First-principles data

Compound & Symmetry & Case & Functional & Remark & Result \\
\hline
RbMg(CO3)F & P-62m & (10-10) surface, ending in O over Rb, from the bulk band edges & r2SCAN & - & ionization energy 6.51 eV \\
Cu2HfSe3 & C2/m & self-trapped hole & r2SCAN & no self-trapped carrier was found & trapping energy 0.00 eV \\
AgSnO(PO4) & C2/c & C on O's site, site 8f at 0.18 0.42 0.9 & r2SCAN with HSE06 band edges & - & unpaired electrons (charge +1) 1; unpaired electrons (charge 0) 2; unpaired electrons (charge -1) 1; unpaired electrons (charge -2) 0.00 \\
YIrIn5 & P4/mmm & (001) surface, ending in half a plane of Ir over 2 In & r2SCAN & - & tensile surface stress averaged over directions -1.1 N/m \\